At the r²SCAN+rVV10 level, the Ta3AlC2 (0001) [P63/mmc]/AlGaN2 (010) [Pmc21] [wurtzite (10-10)] interface (remark: this method failed a lab check: work of separation) shows an ideal work of separation (W_sep) of 3.86 J/m2. According to r²SCAN+rVV10, the MgGeAs2 (110) [I-42d]/AlGaAs2 (100) [P-4m2] [zincblende (110)] interface has an ideal work of separation (W_sep) of 1.73 J/m2, a shortest interatomic distance across the interface of 2.41 Å and an interfacial dipole of -0.191 eV. According to r²SCAN+rVV10, the SrNb4O6 (001) [P4/mmm]/CuCrO2 (1-102) [R-3m] interface (remark: this method failed a lab check: work of separation) has an ideal work of separation (W_sep) of 1.59 J/m2. According to r²SCAN+rVV10, Fm-3m PbTe(110) on Fd-3m Si(110), fit 2 has an ideal work of separation (W_sep) of 1.20 J/m2, a shortest interatomic distance across the interface of 2.56 Å and an interfacial dipole of -0.643 eV. At the r²SCAN+rVV10 level, the MoSi2 (001) [I4/mmm]/PtP2 (110) [Pa-3] interface (remark: this method failed a lab check: work of separation) shows an ideal work of separation (W_sep) of 2.69 J/m2. According to r²SCAN+rVV10, Pm-3m RuAl(100) on I-42m Cu2CdGeSe4(001) (remark: this method failed a lab check: work of separation) has an ideal work of separation (W_sep) of 3.38 J/m2. At the r²SCAN+rVV10 level, the Ba2TiO4 (10-1) [P21/c]/La2Zr2O7 (110) [Fd-3m] interface shows an ideal work of separation (W_sep) of 0.968 J/m2, a shortest interatomic distance across the interface of 2.04 Å and an interfacial dipole of -0.832 eV. At the r²SCAN+rVV10 level, the AlInN2 (010) [Pmc21] [wurtzite (10-10)]/CaHCl (001) [P4/nmm] interface shows an ideal work of separation (W_sep) of 0.348 J/m2, a shortest interatomic distance across the interface of 2.84 Å and an interfacial dipole of 0.299 eV. At the r²SCAN+rVV10 level, the ZnGa2O4 (110) [Fd-3m]/InP (110) [F-43m] interface shows an ideal work of separation (W_sep) of 1.22 J/m2, a shortest interatomic distance across the interface of 2.20 Å and an interfacial dipole of 0.559 eV. According to r²SCAN+rVV10, the NaCl (100) [Fm-3m]/Ta2O5 (110) [C2/c] interface has an ideal work of separation (W_sep) of 0.582 J/m2, a shortest interatomic distance across the interface of 2.33 Å and an interfacial dipole of -0.829 eV. At the r²SCAN+rVV10 level, the Ca4P2O (001) [I4/mmm]/CaB2O4 (101) [Pbcn] interface shows an ideal work of separation (W_sep) of 0.847 J/m2, a shortest interatomic distance across the interface of 2.15 Å and an interfacial dipole of -0.297 eV. According to r²SCAN+rVV10, the Nb21S8 (110) [I4/m]/Sb (01-15) [R-3m] interface has an ideal work of separation (W_sep) of 2.84 J/m2, a shortest interatomic distance across the interface of 2.73 Å and a contact potential difference (CPD) of -0.603 eV. At the r²SCAN+rVV10 level, the InAs (110) [F-43m]/Sr3GeO (100) [Pnma] interface shows an ideal work of separation (W_sep) of 1.29 J/m2, a shortest interatomic distance across the interface of 2.58 Å and an interfacial dipole of 2.78 eV. According to r²SCAN+rVV10, the NdB6 (111) [Pm-3m]/Nb4AlC3 (0001) [P63/mmc] interface has an ideal work of separation (W_sep) of 3.16 J/m2, a shortest interatomic distance across the interface of 2.28 Å and a contact potential difference (CPD) of -0.320 eV. According to r²SCAN+rVV10, the Rb2O (110) [Fm-3m]/RbF (100) [Fm-3m] interface, lattice match 2 has an ideal work of separation (W_sep) of 0.326 J/m2, a shortest interatomic distance across the interface of 2.79 Å and an interfacial dipole of 0.257 eV. At the r²SCAN+rVV10 level, the CuGaS2 (110) [I-42d]/CdTe (110) [F-43m] interface shows an ideal work of separation (W_sep) of 0.298 J/m2, a shortest interatomic distance across the interface of 2.59 Å and an interfacial dipole of 0.357 eV. According to r²SCAN+rVV10, the Pd (110) [Fm-3m]/BP (110) [F-43m] interface (remark: this method failed a lab check: work of separation) has an ideal work of separation (W_sep) of 3.00 J/m2. At the r²SCAN+rVV10 level, Fm-3m PtIn2(110) on I4/mmm Ba2ZnN2(110) (remark: this method failed a lab check: work of separation) shows an ideal work of separation (W_sep) of 0.845 J/m2. According to r²SCAN+rVV10, the VH2 (111) [Fm-3m]/Sr3BiN (110) [Pm-3m] interface (remark: this method failed a lab check: work of separation) has an ideal work of separation (W_sep) of 0.693 J/m2. At the r²SCAN+rVV10 level, the Bi2O2S (021) [Pnnm]/MoO3 (100) [Pnma] interface shows an ideal work of separation (W_sep) of 0.274 J/m2, a shortest interatomic distance across the interface of 2.85 Å and an interfacial dipole of -1.63 eV. According to r²SCAN+rVV10, the Te2O5 (10-1) [P21]/SiC (110) [F-43m] interface has an ideal work of separation (W_sep) of 2.65 J/m2, a shortest interatomic distance across the interface of 1.63 Å and an interfacial dipole of 1.05 eV. According to r²SCAN+rVV10, Fm-3m Au(111) on R-3 ZnTiO3(0001) (remark: this method failed a lab check: work of separation) has an ideal work of separation (W_sep) of 1.04 J/m2. At the r²SCAN+rVV10 level, the ZrO2 (100) [Pca21]/SnSb2Te4 (0001) [R-3m] interface shows an ideal work of separation (W_sep) of 0.362 J/m2, a shortest interatomic distance across the interface of 3.02 Å and an interfacial dipole of 0.545 eV. At the r²SCAN+rVV10 level, Pmc21 ScAlN2(010) [wurtzite (10-10)] on I4/mmm Ca2ZnN2(001) shows an ideal work of separation (W_sep) of 1.25 J/m2, a shortest interatomic distance across the interface of 2.27 Å and an interfacial dipole of 1.09 eV.